Task: estimate the DFT (r2SCAN) result for cubic KTcO3 (Pm-3m).
Answer: volume per atom 12 Å³/atom

Q: What does r²SCAN+rVV10 give for orthorhombic Li3BiS3 (Pmn21)?
A: The volume per atom is 20 Å³/atom.

Task: estimate the DFT (r2SCAN) result for cubic Sc2TcBe (Fm-3m).
Answer: volume per atom 16 Å³/atom

Q: What does DFT (PBEsol) give for trigonal Li3ZrP2 (P-3m1)?
A: The volume per atom is 14 Å³/atom.